Simulation summary

With HSE06, we obtain for the (112) facet of SrGa2(P2O7)2 (P-1) (half a layer of O termination above O, from the bulk band edges) an ionisation energy of 9.13 eV.

With HSE06, we obtain for the (01-12) facet of BiCr3(BO3)4 (R32) (O termination above BiBO (out of BiCrB2O2) and O, from the bulk band edges) an ionisation energy of 6.17 eV.

Calculations on a self-trapped hole in Rb2PbO3 (Pnma) with r2SCAN yield a stabilisation energy of the self-trapped state of 0.69 eV, a level energy relative to the VBM (E − E_VBM) of 1.63 eV, a lattice deformation energy of 0.94 eV and a hopping energy barrier E_hop of 0.19 eV.

Calculations on N on O's site next to N on O's site in hexagonal La2O3 (P-3m1) with r2SCAN (remark: a level of N_O–N_O may be missing) yield a binding energy E_b (energy cost of separating the pair) for (N_O-N_O)^{2-} from N_O^{-} + N_O^{-} of -0.14 eV.

Calculations on the (010) facet of RbSb2(PO4)(SO4)2 (P-1) (half a layer of O termination above half a layer of O and OS) with r2SCAN yield an isotropic surface stress f (tensile positive) of 0.3 N/m.

With HSE06, we obtain for a N dopant on an O site (N_O) in Ba2TiO4 (P2_1/c) (on the 4e position, fractional coordinates 0.28, 0.01, 0.57) (remark: further charges may be stable) a PL band width W(300 K) for electron capture by the 0 state of 0.66 eV.

With HSE06, we obtain for Ge on the La site (Ge_La) in LaGeBO5 stillwellite (P3_1) an E(−/+) - E_VBM of 1.97 eV and an E_CBM - E(−/+) of 4.12 eV.

Calculations on Hf2Ni5P3 (Cmc2_1) with r2SCAN yield an atomic volume of 12.7 A^3/atom.

With r²SCAN with HSE06 band edges, we obtain for La on Sr's site in SrZnAsF (P4/nmm) (in the growth that favours it most) (remark: further charges may be stable) a defect formation energy with E_F halfway between the VBM and CBM of 0.06 eV.

Calculations on the C-C pair (C_Si–C_Si) in β-Si3N4 (P6_3/m) with HSE06 yield a metastable E(−/0) - E_VBM of 3.33 eV, a metastable E_CBM - E(−/0) of 2.44 eV, a metastable E(2−/−) - E_VBM of 3.06 eV, a metastable E_CBM - E(2−/−) of 2.71 eV, a metastable E(3−/2−) - E_VBM of 5.40 eV and a metastable E_CBM - E(3−/2−) of 0.38 eV.

Calculations on a configurationally random alloy of Ca2Ga1.286Al0.714O5 (Ima2) with r2SCAN yield a formation enthalpy of -2.87 eV atom⁻¹.

Calculations on a neutral S vacancy in Zn4TeSe2S (I-42m) (S-rich) with r2SCAN yield an E_form of 3.88 eV.